| Formula | Symmetry | Method | Lowest Γ-point optical phonon frequency from a machine-learned potential (negative if imaginary) [1/cm] | Highest zone-centre mode wavenumber from an ML force field neglecting LO/TO splitting [1/cm] | Lowest phonon frequency at cell-doubling wavevectors from a machine-learning potential (negative if imaginary) [1/cm] | Frequency of the most unstable phonon mode with a machine-learned interatomic potential (negative, or 0 if all modes are stable) [1/cm] | Phonon ω_max (MLIP) [1/cm] |
|---|---|---|---|---|---|---|---|
| tetragonal potassium aluminium tetrafluoride | P4/mmm | PET-OMat, harmonic (on a structure that the potential relaxed and DFT didn't) | -89 | 699 | -95 | -95 | 748 |